{"formula": "YAl2N3", "sg": "C2/c, no. 15", "xc": "mBJ", "effective mass of electrons [m_0]": 0.51}
{"formula": "In3V3N8", "sg": "Pm, no. 6", "case": "+2.4% biaxial strain in the (001) plane", "xc": "PBE", "remark": "doubtful", "effective mass of electrons [m_0]": 1.25}
{"formula": "Pb6S5Se", "sg": "C2/m, no. 12", "xc": "revTPSS", "remark": "doubtful", "effective mass of electrons [m_0]": 0.14}
{"formula": "SnPbSSe", "case": "isolated sheet, -0.75% biaxial strain in its plane", "xc": "revPBE", "effective mass of electrons [m_0]": 0.16}
{"formula": "Li2TaNbO6", "sg": "R3, no. 146", "case": "+1.5% biaxial strain in the (11-20) plane", "xc": "PBE", "effective mass of electrons [m_0]": 1.04}
{"formula": "otavite (cadmium(II) carbonate)", "case": "-1.5% biaxial strain in the (10-10) plane", "xc": "PBEsol", "effective mass of electrons [m_0]": 0.59}
{"formula": "PtSe2 (platinum(IV) selenide)", "case": "isolated sheet", "xc": "GLLB-SC", "effective mass of electrons [m_0]": 0.30}
{"formula": "ordered Al0.5In0.5N", "sg": "Cm, no. 8", "case": "+0.75% biaxial strain in the (001) plane", "xc": "r2SCAN", "effective mass of electrons [m_0]": 0.18}
{"formula": "Ga4Al4As7Sb", "sg": "Pm", "case": "-2% uniaxial strain along [001]", "xc": "PBE+D4", "effective mass of electrons [m_0]": 0.07}
{"formula": "In3GaSe4", "case": "sheet", "xc": "GLLB-SC", "effective mass of electrons [m_0]": 0.21}
{"formula": "SnPbSeTe", "sg": "Pmn21", "case": "at 1.5 GPa", "xc": "PBE", "effective mass of electrons [m_0]": 0.19}
{"formula": "TaVSe5", "sg": "Pmn21", "xc": "PBE", "remark": "doubtful", "effective mass of electrons [m_0]": 1.53}
{"formula": "Mg4Zn3O7", "sg": "R-3m", "xc": "r2SCAN", "effective mass of electrons [m_0]": 0.39}
{"formula": "Pb6SSe2Te3", "sg": "C2/m, no. 12", "case": "+2.4% biaxial strain in the (001) plane", "xc": "PBEsol", "remark": "doubtful: the gap is so narrow that the bands may be inverted", "effective mass of electrons [m_0]": 0.12}
{"formula": "ordered Hf0.25Zr0.75Se2", "sg": "P-4m2, no. 115", "xc": "LDA", "remark": "doubtful: the gap is so narrow that the bands may be inverted", "effective mass of electrons [m_0]": 0.45}
{"formula": "HfZrGe2O8", "sg": "Amm2, no. 38", "xc": "r2SCAN", "effective mass of electrons [m_0]": 0.29}